Computed values

lanthanum chloride (LaCl3) in P63/m, in the unit cell of LaBr3 by HSE06 -> computed band gap Eg 5.4 eV [measured: LaCl3 (hexagonal, P63/m): band gap 7.0 eV (single crystal, Ce-doped)]
MgZnSe2 in P3m1, +0.8% biaxial strain in the (0001) plane by MS2 -> computed band gap Eg 2.1 eV
orthorhombic germanium monosulfide in Pnma by HSE06 -> computed band gap Eg 1.6 eV [measured: band gap 1.65 eV (orthorhombic, direct)]
ZnMgGe2O6 in R3, (0001) biaxial strain, ε = +1% by HSE06@PBE -> computed band gap Eg 4.7 eV